Computed values

LDA predicts that Ga4TeSe2S (#156) (ordered P3m1 structure with 0% unlike-atom pairs) (remark: doubtful: it includes the strain energy of another functional's geometry) has a formation energy from the elements of -0.51 eV/atom.
r2SCAN gives a two-dimensional (2D) nanosheet of Al2TeSe a calculated bandgap energy of 2.01 eV.
r2SCAN gives half-Heusler DyPtBi a N(E) within ~0.2 eV of E_F of 2.522 states/eV per atom, an avg. Fermi velocity v_F of 0.492 10⁵ m/s, a spin polarisation near the Fermi level of -94.50 % and a maximum site-projected spin moment of 4.856 Bohr magnetons.
PET-OMat-S (machine-learned potential) gives TaNb2CN2 (#44) (biaxial ε_∥ = +1%, (010) plane) a total energy per atom referenced to zero strain of 4.584 meV/atom and a half-trace of the in-plane stress tensor (compression negative) of 5.897 GPa.
MACE-MPA-0 (machine-learned potential) predicts that CoPt7Ni6 (#12) (+1.5% strain along [001], no Poisson relaxation) has a total energy per atom referenced to zero strain of 3.020 meV/atom and a uniaxial normal stress (compression negative) of 4.697 GPa.
PBEsol gives HfZrO4 (#115) (biaxial ε_∥ = -1.6%, (110) plane) a total energy per atom referenced to zero strain of 8.571 meV/atom and a half-trace of the in-plane stress tensor (compression negative) of -7.743 GPa.
PBE predicts that Cd3Ga2O6 (R3m) (remark: doubtful: it includes the strain energy of another functional's geometry) has a formation energy from the elements of -1.26 eV/atom.
HSE06@PBE predicts that W2SeTe3 (P3m1) (-4.5% uniaxial strain along [1-100], other dimensions held) has a calculated smallest valence-to-conduction band gap at the same k-point of 1.474 eV.
Measurements on SnO2 (cassiterite, P42/mnm) find a density of 6.99 g/cm³ (pure material). PBEsol gives cubic SnO2 (#205) a unit cell dimension a of 5.117 angstrom, a density of 7.469 g/cc and an average nearest-neighbor distance of 2.090 angstrom.
HSE03 gives Na2PrTe2F (#65) a net magnetic moment μ of 0.33 μ_B/atom.
PBE predicts that ErFeAu4 (Pmma) has a V/N of 19.0 Å^3/atom.
GFN1-xTB (tight binding) predicts that ZrTi3Se8 (#115) (biaxial ε_∥ = +1%, (100) plane) has a N(E) within ~0.4 eV of E_F of 0.999 states/eV per atom, a total energy per atom referenced to zero strain of 1.138 meV/atom and a half-trace of the in-plane stress tensor (compression negative) of 0.877 GPa.
LDA predicts that Ag5F3I2 (#71) (P = 3 GPa) has a V/N of 17.3 Å^3/atom.
PET-MAD-S 1.6 (machine-learned potential) predicts that Li2Pt5Zn5 (Cmm2) has a formation energy from the elements of -0.45 eV/atom.
PBEsol predicts that SnGeSi (#164) has a V/N of 25.4 Å^3/atom.
PBE+D3(BJ) predicts that Ti2S3Se (#156) (remark: without LO-TO splitting) has a maximum zone-center phonon frequency (no LO-TO splitting) of 392 cm-1.
PBEsol predicts that MgGaTe2I (#10) (using the MgInTe2I cell parameters) (remark: doubtful) has a N(E) within ~0.2 eV of E_F of 0.177 states/eV per atom.
PBEsol predicts that Ti3Pd3GeSi2 (#189) has a N(E) within ~0.2 eV of E_F of 0.529 states/eV per atom.
PBEsol predicts that BaCaW2O8 (I-4) (at 10 GPa) has a V/N of 13.1 Å^3/atom.
r²SCAN+D3(BJ) gives Sn2GeSe6 (#162) a formation energy from the elements of -0.34 eV/atom.
PBEsol gives WMoN2 (P3m1) (remark: doubtful: the average over energy may be far from the value at the Fermi level itself, and can even change the other way) a N(E) within ~0.2 eV of E_F of 0.673 states/eV per atom.
PBEsol gives Al5GaN6 (#156) a V/N of 10.6 Å^3/atom.
PBE predicts that CdHgPCl (#25) ((010) biaxial strain, ε_∥ = +2.4%, ε_⊥ = 0) has a CBM effective mass of 0.19 mₑ.
PBEsol+SOC predicts that a sheet of H2CdO2 (-2% biaxial strain in its plane) has an electron affinity of 2.02 eV.